First-principles data

Compound  System  Functional  Remark  Result
3C-SiC (F-43m) with Sb on 0.926% of the C sites (4.5×10²⁰ cm⁻³)  periodic array of neutral dopants, at the undoped r2SCAN lattice, no spin-orbit coupling  LAK on r²SCAN geometries  not checked against measurements  band velocity relative to the undoped band's (corrected for the array's band folding, at the Fermi surface) 1; spectral weight kept by the unfolded band (at the Fermi surface) 73 %; share of the band on Sb (at the Fermi surface) 3.1 %; share of the band on the replaced atom before doping (at the Fermi surface) 0.2 %
monoclinic Ga2O3 (β phase, C2/m) with a substitutional Ge density of 9.5×10²⁰/cm³ (2.5% of the Ga lattice sites)  periodically repeated neutral dopants, site with 4 O neighbors and point symmetry m, r2SCAN lattice constants of the pristine host, no SOC  TASK on r²SCAN geometries  not checked against measurements; another form is close in energy, and other methods may prefer it  band velocity relative to the undoped band's (corrected for the array's band folding, at the Fermi surface) 0.99; spectral weight kept by the unfolded band (at the Fermi surface) 95 %; share of the band on Ge (at the Fermi surface) 4.3 %; share of the band on the replaced atom before doping (at the Fermi surface) 1.3 %
β-Ga2O3 (C2/m) with S on 5.56% of the O sites (3.2×10²¹ cm⁻³)  periodic array of neutral dopants, site beside 3 Ga (1 of them tetrahedral), at the undoped r2SCAN lattice, no spin-orbit coupling  TASK on r²SCAN geometries  not checked against measurements  band velocity relative to the undoped band's (corrected for the array's band folding, conduction band, at the level that one electron per dopant would reach) 0.98; spectral weight kept by the unfolded band (conduction band, at the level that one electron per dopant would reach) 91 %; share of the band on S (conduction band, at the level that one electron per dopant would reach) 3.0 %; share of the band on the replaced atom before doping (conduction band, at the level that one electron per dopant would reach) 3.0 %
heavily Ge-doped GaN (P6₃mc) at a doping level of 9.2×10²⁰ cm⁻³ (2.08% of Ga replaced)  neutral dopants in a periodic supercell, undoped r2SCAN lattice parameters, without SOC  LAK on r²SCAN geometries  not checked against measurements  band velocity relative to the undoped band's (corrected for the array's band folding, at the Fermi surface) 1; spectral weight kept by the unfolded band (at the Fermi surface) 97 %; share of the band on Ge (at the Fermi surface) 2.2 %; share of the band on the replaced atom before doping (at the Fermi surface) 0.8 %
C-doped SiGe (F-43m, 2.2×10²⁰ cm⁻³, 0.926% of Si sites substituted)  ordered alloy supercell, periodic charge-neutral doping, pristine r2SCAN lattice constants, SOC not included  r2SCAN meta-GGA  not checked against measurements  band velocity relative to the undoped band's (corrected for the array's band folding, conduction band, at the level that one electron per dopant would reach) 0.98; spectral weight kept by the unfolded band (conduction band, at the level that one electron per dopant would reach) 95 %; share of the band on C (conduction band, at the level that one electron per dopant would reach) 1.5 %; share of the band on the replaced atom before doping (conduction band, at the level that one electron per dopant would reach) 0.4 %
Si3Ge (P-4m2) with Al on 3.12% of the Ge sites (3.8×10²⁰ cm⁻³)  ordered alloy, periodic array of neutral dopants, at the undoped r2SCAN lattice, no spin-orbit coupling  LAK on r²SCAN geometries  not checked against measurements  band velocity relative to the undoped band's (corrected for the array's band folding, at the Fermi surface) 0.96; spectral weight kept by the unfolded band (at the Fermi surface) 90 %; share of the band on Al (at the Fermi surface) 2.6 %; share of the band on the replaced atom before doping (at the Fermi surface) 1.1 %
Sb-substituted 4H-SiC (P63mc, 2.08% of Si atoms replaced, dopant density 1.0×10²¹ cm⁻³)  neutral dopants periodically arranged on hexagonal sites (4 C neighbors, symmetry 3m), undoped lattice constants from r2SCAN, SOC omitted  LAK on r²SCAN geometries  not checked against measurements; another form is close in energy, and other methods may prefer it  band velocity relative to the undoped band's (corrected for the array's band folding, at the Fermi surface) 1; spectral weight kept by the unfolded band (at the Fermi surface) 98 %; share of the band on Sb (at the Fermi surface) 8.0 %; share of the band on the replaced atom before doping (at the Fermi surface) 1.6 %
4H-SiC (space group P6₃mc) with 1.56% of the C atoms replaced by Al (7.6×10²⁰ cm⁻³)  neutral dopants periodically arranged on hexagonal sites (4 Si neighbors, symmetry 3m), undoped lattice constants from r2SCAN, SOC omitted  LAK on r²SCAN geometries  not checked against measurements; another form is close in energy, and other methods may prefer it  band velocity relative to the undoped band's (corrected for the array's band folding, valence band, at the level that one hole per dopant would reach) 0.92; spectral weight kept by the unfolded band (valence band, at the level that one hole per dopant would reach) 81 %; share of the band on Al (valence band, at the level that one hole per dopant would reach) 0.3 %; share of the band on the replaced atom before doping (valence band, at the level that one hole per dopant would reach) 1.2 %
Fd-3m Si_(1−x)Sb_x with x = 1.85% (9.2×10²⁰ substitutional Sb atoms per cm³)  neutral dopants in a periodic supercell, undoped r2SCAN lattice parameters, without SOC  HSE06 on r²SCAN geometries  not checked against measurements  band velocity relative to the undoped band's (corrected for the array's band folding, at the Fermi surface) 1.01; spectral weight kept by the unfolded band (at the Fermi surface) 98 %; share of the band on Sb (at the Fermi surface) 5.3 %; share of the band on the replaced atom before doping (at the Fermi surface) 1.9 %
Ga-substituted 4H-SiC (P63mc, 2.08% of C atoms replaced, dopant density 1.0×10²¹ cm⁻³)  neutral dopants periodically arranged on hexagonal sites (4 Si neighbors, symmetry 3m), undoped lattice constants from r2SCAN, SOC omitted  r2SCAN meta-GGA  not checked against measurements; another form is close in energy, and other methods may prefer it  band velocity relative to the undoped band's (corrected for the array's band folding, valence band, at the level that one hole per dopant would reach) 0.77; spectral weight kept by the unfolded band (valence band, at the level that one hole per dopant would reach) 72 %; share of the band on Ga (valence band, at the level that one hole per dopant would reach) 1.2 %; share of the band on the replaced atom before doping (valence band, at the level that one hole per dopant would reach) 1.6 %
crystalline GaAs (F-43m) containing 6.25 Mg_Ga impurities per hundred Ga sites (1.4×10²¹ cm⁻³)  neutral dopants in a periodic supercell, undoped r2SCAN lattice parameters, without SOC  r2SCAN meta-GGA  not checked against measurements  band velocity relative to the undoped band's (corrected for the array's band folding, at the Fermi surface) 0.92; spectral weight kept by the unfolded band (at the Fermi surface) 87 %; share of the band on Mg (at the Fermi surface) 1.1 %; share of the band on the replaced atom before doping (at the Fermi surface) 1.8 %
crystalline SiGe (F-43m) containing 6.25 Tl_Si impurities per hundred Si sites (1.5×10²¹ cm⁻³)  ordered alloy supercell, periodic charge-neutral doping, pristine r2SCAN lattice constants, SOC not included  r2SCAN meta-GGA  not checked against measurements; the mass is rough, as the band is strongly mixed  band velocity relative to the undoped band's (corrected for the array's band folding, at the Fermi surface) 0.97
C-doped SiGe (F-43m, 3.7×10²⁰ cm⁻³, 1.56% of Ge sites substituted)  ordered alloy supercell, periodic charge-neutral doping, pristine r2SCAN lattice constants, SOC not included  r2SCAN meta-GGA  not checked against measurements  band velocity relative to the undoped band's (corrected for the array's band folding, conduction band, at the level that one electron per dopant would reach) 0.96; spectral weight kept by the unfolded band (conduction band, at the level that one electron per dopant would reach) 83 %; share of the band on C (conduction band, at the level that one electron per dopant would reach) 2.6 %; share of the band on the replaced atom before doping (conduction band, at the level that one electron per dopant would reach) 0.8 %
3C-SiC (space group F-43m) doped with 1.5×10²¹ cm⁻³ Sb occupying 3.12% of the Si sites  neutral dopants in a periodic supercell, undoped r2SCAN lattice parameters, without SOC  HSE06 on r²SCAN geometries  not checked against measurements  band velocity relative to the undoped band's (corrected for the array's band folding, at the Fermi surface) 1; spectral weight kept by the unfolded band (at the Fermi surface) 99 %; share of the band on Sb (at the Fermi surface) 8.2 %; share of the band on the replaced atom before doping (at the Fermi surface) 2.2 %
InAs (F-43m) with S on 6.25% of the As sites (1.1×10²¹ cm⁻³)  periodic array of neutral dopants, at the undoped r2SCAN+rVV10 lattice, no spin-orbit coupling  HSE06 on r²SCAN geometries  not checked against measurements  band velocity relative to the undoped band's (corrected for the array's band folding, at the Fermi surface) 1; spectral weight kept by the unfolded band (at the Fermi surface) 90 %; share of the band on S (at the Fermi surface) 4.8 %; share of the band on the replaced atom before doping (at the Fermi surface) 3.0 %
3C-SiC (space group F-43m) doped with 3.0×10²¹ cm⁻³ Ga occupying 6.25% of the Si sites  neutral dopants in a periodic supercell, undoped r2SCAN lattice parameters, without SOC  r2SCAN meta-GGA  not checked against measurements  band velocity relative to the undoped band's (corrected for the array's band folding, at the Fermi surface) 0.96; spectral weight kept by the unfolded band (at the Fermi surface) 72 %; share of the band on Ga (at the Fermi surface) 7.8 %; share of the band on the replaced atom before doping (at the Fermi surface) 1.7 %
Ge (Fd-3m) with B on 3.12% of the Ge sites (1.4×10²¹ cm⁻³)  periodic array of neutral dopants, at the undoped r2SCAN lattice, no spin-orbit coupling, conduction band edge taken at L  HSE06 on r²SCAN geometries  not checked against measurements  band velocity relative to the undoped band's (corrected for the array's band folding, at the Fermi surface) 0.99; spectral weight kept by the unfolded band (at the Fermi surface) 98 %; share of the band on B (at the Fermi surface) 2.3 %; share of the band on the replaced atom before doping (at the Fermi surface) 3.1 %
Al-doped InGaZnO4 (R3m, 11.1% of In sites substituted, 1.4×10²¹ cm⁻³)  layered Ga/Zn ordering, periodically repeated neutral impurities, r2SCAN lattice of the pure host crystal, spin-orbit coupling not included  r2SCAN meta-GGA  not checked against measurements  band velocity relative to the undoped band's (corrected for the array's band folding, conduction band, at the level that one electron per dopant would reach) 0.98; spectral weight kept by the unfolded band (conduction band, at the level that one electron per dopant would reach) 98 %; share of the band on Al (conduction band, at the level that one electron per dopant would reach) 0.6 %; share of the band on the replaced atom before doping (conduction band, at the level that one electron per dopant would reach) 3.0 %
SnO2:H (P42/mnm, 2.08% of the O sublattice, [H] = 1.1×10²¹ cm⁻³)  neutral dopants in a periodic supercell, undoped r2SCAN lattice parameters, without SOC  TASK on r²SCAN geometries  not checked against measurements; the mass is rough, as the band is strongly mixed  band velocity relative to the undoped band's (corrected for the array's band folding, at the Fermi surface) 0.68
2H-MoTe2 (space group P63/mmc) with Nb replacing 3.12% of the Mo atoms (4.1×10²⁰ cm⁻³)  layered crystal in bulk form, neutral dopant superlattice, r2SCAN+rVV10 cell parameters of the undoped host, SOC excluded  r²SCAN on r²SCAN+rVV10 geometries  not checked against measurements  band velocity relative to the undoped band's (corrected for the array's band folding, at the Fermi surface) 0.98; spectral weight kept by the unfolded band (at the Fermi surface) 77 %; share of the band on Nb (at the Fermi surface) 5.1 %; share of the band on the replaced atom before doping (at the Fermi surface) 2.4 %
Y-doped InGaZnO4 (R3m, 25% of Zn sites substituted, 3.1×10²¹ cm⁻³)  layered Ga/Zn ordering, periodically repeated neutral impurities, r2SCAN lattice of the pure host crystal, spin-orbit coupling not included  LAK on r²SCAN geometries  not checked against measurements  band velocity relative to the undoped band's (corrected for the array's band folding, at the Fermi surface) 1; spectral weight kept by the unfolded band (at the Fermi surface) 93 %; share of the band on Y (at the Fermi surface) 2.9 %; share of the band on the replaced atom before doping (at the Fermi surface) 2.0 %
2H-WSe2 (space group P63/mmc) with Re replacing 4.17% of the W atoms (6.7×10²⁰ cm⁻³)  bulk layered crystal, periodic array of neutral dopants, at the undoped r2SCAN+rVV10 lattice, site symmetry mm2, no spin-orbit coupling  LAK on r²SCAN+rVV10 geometries  not checked against measurements; another form is close in energy, and other methods may prefer it  band velocity relative to the undoped band's (corrected for the array's band folding, conduction band, at the level that one electron per dopant would reach) 0.92; spectral weight kept by the unfolded band (conduction band, at the level that one electron per dopant would reach) 82 %; share of the band on Re (conduction band, at the level that one electron per dopant would reach) 11 %; share of the band on the replaced atom before doping (conduction band, at the level that one electron per dopant would reach) 3.2 %
SnO2 (P42/mnm) with Si on 3.12% of the Sn sites (8.6×10²⁰ cm⁻³)  periodic array of neutral dopants, at the undoped r2SCAN lattice, no spin-orbit coupling  LAK on r²SCAN geometries  not checked against measurements  band velocity relative to the undoped band's (corrected for the array's band folding, conduction band, at the level that one electron per dopant would reach) 1; spectral weight kept by the unfolded band (conduction band, at the level that one electron per dopant would reach) 99 %; share of the band on Si (conduction band, at the level that one electron per dopant would reach) 0.7 %; share of the band on the replaced atom before doping (conduction band, at the level that one electron per dopant would reach) 1.8 %
Si-doped GaAs (F-43m, 6.9×10²⁰ cm⁻³, 3.12% of As sites substituted)  neutral dopants in a periodic supercell, undoped r2SCAN lattice parameters, without SOC  LAK on r²SCAN geometries  not checked against measurements  band velocity relative to the undoped band's (corrected for the array's band folding, at the Fermi surface) 1; spectral weight kept by the unfolded band (at the Fermi surface) 92 %; share of the band on Si (at the Fermi surface) 4.5 %; share of the band on the replaced atom before doping (at the Fermi surface) 2.2 %